Calculated properties

[rev-vdW-DF2//r2SCAN+rVV10] clean W(110), Mo(CO)6 adsorbed on a full inhibitor layer of 1,3-dimethylimidazol-2-ylidene (bound by IMe → C5H7N2* + ½ H2; 3.4 per nm²), less one molecule per cell,, in-plane cell area 1.48 nm² (remark: not checked against measurements; the adsorbed molecule has taken so much charge that it has all but reacted): non-dissociative adsorption energy (negative if bound) = -3.78 eV
[r2SCAN+rVV10] V(NMe2)4 adsorbed on hydroxylated α-Al2O3(0001), with 15.3 bridging OH per nm², coverage 0.73 per nm², intact: total Bader charge summed over the adsorbate atoms, net of nuclear charge = 0.01 e, E_vac(after adsorption) − E_vac(before adsorption) = -0.08 eV, adsorbate spin magnetic moment from Hirshfeld partitioning (absolute value) = 1.02 μB